- W2C (space group P-31m), dissolved Be, rich limits set by the pure elements or spontaneous vacancies, ignoring other compounds: RPBE on r2SCAN geometries (remark: not checked against measurements) equilibrium activation energy for diffusion by the interstitial mechanism, relative to its most stable site (W-rich limit) 3.00 eV, equilibrium activation energy for diffusion by the interstitial mechanism, relative to its most stable site (C-rich limit) 3.05 eV
- Ti₅Si₃ (pentatitanium trisilicide) (space group P6₃/mcm), Ir impurity, chemical potentials bounded by the elemental phases or spontaneous vacancy formation, competing compounds not considered: r²SCAN (remark: not checked against measurements; this route is in doubt) equilibrium activation energy for diffusion by the interstitial mechanism, relative to its most stable site (Ti-rich limit) 2.33 eV, equilibrium activation energy for diffusion by the interstitial mechanism, relative to its most stable site (Si-rich limit) 2.27 eV
- Ni₃Si (trinickel silicide) (space group Pm3̄m), Al impurity, chemical potentials bounded by the elemental phases or spontaneous vacancy formation, competing compounds not considered: r²SCAN (remark: not checked against measurements; a lower, disordered structure isn't counted; this route is in doubt) equilibrium activation energy for diffusion by the interstitial mechanism, relative to its most stable site (Ni-rich limit) 5.84 eV, equilibrium activation energy for diffusion by the interstitial mechanism, relative to its most stable site (Si-rich limit) 5.22 eV
- ZrB₂ (zirconium boride) (space group P6/mmm), Pt impurity, chemical potentials bounded by the elemental phases or spontaneous vacancy formation, competing compounds not considered: RPBE on r2SCAN geometries (remark: not checked against measurements; may not be converged with the cell's size; this route is in doubt) equilibrium activation energy for diffusion by the interstitial mechanism, relative to its most stable site (Zr-rich limit) 9.17 eV, equilibrium activation energy for diffusion by the interstitial mechanism, relative to its most stable site (B-rich limit) 8.96 eV
- Ta₂C (ditantalum carbide) (space group P3̄m1), V impurity, chemical potentials bounded by the elemental phases or spontaneous vacancy formation, competing compounds not considered: r²SCAN (remark: not checked against measurements) equilibrium activation energy for diffusion by the interstitial mechanism, relative to its most stable site (Ta-rich limit) 8.06 eV, equilibrium activation energy for diffusion by the interstitial mechanism, relative to its most stable site (C-rich limit) 9.15 eV
- TaSi₂ (tantalum disilicide) (space group P6₂22), Os impurity, chemical potentials bounded by the elemental phases or spontaneous vacancy formation, competing compounds not considered: RPBE on r2SCAN geometries (remark: not checked against measurements) equilibrium activation energy for diffusion by the interstitial mechanism, relative to its most stable site (Ta-rich limit) 4.15 eV, equilibrium activation energy for diffusion by the interstitial mechanism, relative to its most stable site (Si-rich limit) 5.37 eV
- RhSi (rhodium monosilicide) (space group Pnma), Cu impurity, chemical potentials bounded by the elemental phases or spontaneous vacancy formation, competing compounds not considered: PBEsol on r2SCAN geometries (remark: not checked against measurements) equilibrium activation energy for diffusion by the interstitial mechanism, relative to its most stable site (Rh-rich limit) 2.23 eV, equilibrium activation energy for diffusion by the interstitial mechanism, relative to its most stable site (Si-rich limit) 3.16 eV
- Ti₂N (dititanium nitride) (space group P4₂/mnm), Cr impurity, chemical potentials bounded by the elemental phases or spontaneous vacancy formation, competing compounds not considered: PBEsol on r2SCAN geometries (remark: not checked against measurements; this route is in doubt) equilibrium activation energy for diffusion by the interstitial mechanism, relative to its most stable site (Ti-rich limit) 3.14 eV, equilibrium activation energy for diffusion by the interstitial mechanism, relative to its most stable site (N-rich limit) 5.35 eV
- Mo₂C (molybdenum hemicarbide) (space group Pbcn), Ag impurity, chemical potentials bounded by the elemental phases or spontaneous vacancy formation, competing compounds not considered: optB86b-vdW on r2SCAN geometries (remark: not checked against measurements) equilibrium activation energy for diffusion by the interstitial mechanism, relative to its most stable site (Mo-rich limit) 4.59 eV, equilibrium activation energy for diffusion by the interstitial mechanism, relative to its most stable site (C-rich limit) 4.87 eV
- MoSi₂ (moly disilicide) (space group I4/mmm), Cr impurity, chemical potentials bounded by the elemental phases or spontaneous vacancy formation, competing compounds not considered: r²SCAN (remark: not checked against measurements; may not be converged with the cell's size; this route is in doubt) equilibrium activation energy for diffusion by the interstitial mechanism, relative to its most stable site (Mo-rich limit) 6.22 eV, equilibrium activation energy for diffusion by the interstitial mechanism, relative to its most stable site (Si-rich limit) 7.64 eV
- Nb (columbium) (space group Im3̄m), Zn impurity: optB86b-vdW on r2SCAN geometries (remark: the same calculation in r2SCAN missed its lab check) equilibrium interstitial diffusion activation energy Q, measured from its lowest-energy site 3.23 eV
- VN (vanadium(III) nitride) (space group P6̄m2), Ti impurity, chemical potentials bounded by the elemental phases or spontaneous vacancy formation, competing compounds not considered: RPBE on r2SCAN geometries (remark: not checked against measurements; this route is in doubt) equilibrium activation energy for diffusion by the interstitial mechanism, relative to its most stable site (V-rich limit) 9.84 eV, equilibrium activation energy for diffusion by the interstitial mechanism, relative to its most stable site (N-rich limit) 11.78 eV
- ZrC (zirconium(IV) carbide) (space group Fm3̄m), Os impurity, chemical potentials bounded by the elemental phases or spontaneous vacancy formation, competing compounds not considered: r²SCAN (remark: not checked against measurements) equilibrium activation energy for diffusion by the interstitial mechanism, relative to its most stable site (Zr-rich limit) 5.68 eV, equilibrium activation energy for diffusion by the interstitial mechanism, relative to its most stable site (C-rich limit) 6.82 eV
- NiSi₂ (nickel disilicide) (space group Fm3̄m), Cd impurity, chemical potentials bounded by the elemental phases or spontaneous vacancy formation, competing compounds not considered: r²SCAN (remark: not checked against measurements) equilibrium activation energy for diffusion by the interstitial mechanism, relative to its most stable site (Ni-rich limit) 6.62 eV, equilibrium activation energy for diffusion by the interstitial mechanism, relative to its most stable site (Si-rich limit) 6.45 eV
- MoC (space group P-6m2), dissolved Mg, rich limits set by the pure elements or spontaneous vacancies, ignoring other compounds: RPBE on r2SCAN geometries (remark: not checked against measurements) equilibrium activation energy for diffusion by the interstitial mechanism, relative to its most stable site (Mo-rich limit) 5.93 eV, equilibrium activation energy for diffusion by the interstitial mechanism, relative to its most stable site (C-rich limit) 6.29 eV
- TaN (tantalum(III) nitride) (space group P6̄2m), Re impurity, chemical potentials bounded by the elemental phases or spontaneous vacancy formation, competing compounds not considered: PBEsol on r2SCAN geometries (remark: not checked against measurements; may not be converged with the cell's size; this route is in doubt) equilibrium activation energy for diffusion by the interstitial mechanism, relative to its most stable site (Ta-rich limit) 8.35 eV, equilibrium activation energy for diffusion by the interstitial mechanism, relative to its most stable site (N-rich limit) 11.03 eV
- ZrSi₂ (zirconium disilicide) (space group Cmcm), Sb impurity, chemical potentials bounded by the elemental phases or spontaneous vacancy formation, competing compounds not considered: RPBE on r2SCAN geometries (remark: not checked against measurements) equilibrium activation energy for diffusion by the interstitial mechanism, relative to its most stable site (Zr-rich limit) 6.04 eV, equilibrium activation energy for diffusion by the interstitial mechanism, relative to its most stable site (Si-rich limit) 5.22 eV
- Nb₄N₃ (space group I4/mmm), Mn impurity, chemical potentials bounded by the elemental phases or spontaneous vacancy formation, competing compounds not considered: r²SCAN (remark: not checked against measurements; this route is in doubt) equilibrium activation energy for diffusion by the interstitial mechanism, relative to its most stable site (Nb-rich limit) 5.59 eV, equilibrium activation energy for diffusion by the interstitial mechanism, relative to its most stable site (N-rich limit) 7.22 eV
- IrSi (space group Pnma), dissolved Ti, rich limits set by the pure elements or spontaneous vacancies, ignoring other compounds: PBEsol on r2SCAN geometries (remark: not checked against measurements) equilibrium activation energy for diffusion by the interstitial mechanism, relative to its most stable site (Ir-rich limit) 3.27 eV, equilibrium activation energy for diffusion by the interstitial mechanism, relative to its most stable site (Si-rich limit) 3.99 eV
- RuSi (ruthenium monosilicide) (space group Pm3̄m), Ge impurity, chemical potentials bounded by the elemental phases or spontaneous vacancy formation, competing compounds not considered: RPBE on r2SCAN geometries (remark: not checked against measurements) equilibrium activation energy for diffusion by the interstitial mechanism, relative to its most stable site (Ru-rich limit) 7.30 eV, equilibrium activation energy for diffusion by the interstitial mechanism, relative to its most stable site (Si-rich limit) 6.83 eV
- Mo3Si (space group Pm-3n), dissolved Fe, rich limits set by the pure elements or spontaneous vacancies, ignoring other compounds: PBEsol on r2SCAN geometries (remark: not checked against measurements) equilibrium activation energy for diffusion by the interstitial mechanism, relative to its most stable site (Mo-rich limit) 5.31 eV, equilibrium activation energy for diffusion by the interstitial mechanism, relative to its most stable site (Si-rich limit) 5.20 eV